Computed values

LiBO2 (I-42d), (110) surface, 4.5 Å film
functional: rSCAN
electron affinity: 0.76 eV